Simulation summary

Formula & System & Theory & Remark & Result \\
\hline
gaseous MoH(CH3O)I4 & - & ωB97X-D3(BJ) & - & dipole moment 4.17 D \\
gas-phase protolysis B(CH3)3 + CH3C(O)OH → B(CH3)2(OC(CH3)(O)) + CH4 & - & PBE0-D3(BJ)//ωB97X-D3(BJ) & - & ΔH of reaction at 298 K -104.4 kJ mol⁻¹ \\
Si-I & Pt$_\text{Si}$–Te$_\text{Si}$ center, most stable geometry for each charge state & DD-r2SCAN & - & double donor level (2+/1+) above E$_v$ 0.24 eV; ∂(ε(+2/+1) − E$_{VBM}$)/∂P 0 meV/GPa; pressure dependence of the (+2/+1) level depth below E$_C$, d(E$_C$ − E$_T$)/dP -17 meV/GPa \\
amorphous Y2O3 & reaction Y-O + HCl → Y-Cl + H-O of one molecule with one Y-O bond, at one 2.19 Å bond picked for a low transition state, with the attacked Y bonded to 6 O, and the leaving O to 3 Y at angles of 113° and 124° to the bond & rev-vdW-DF2 on r2SCAN+rVV10 geometries & the same calculation in r2SCAN+rVV10 missed its lab check on reaction energies; a learned potential made the glass; other bonds change too; the search is unsure in glasses with a metal; the molecule falls apart with no barrier; the attacked bond doesn't fully break & reaction energy ΔE referenced to the isolated molecule and the bare glass, negative if favorable -0.95 eV \\